rhombohedral CoAl (cobalt aluminide) [R-3m, No. 166], no spin / DFT-PBE / atomic volume 12.2 Å³/atom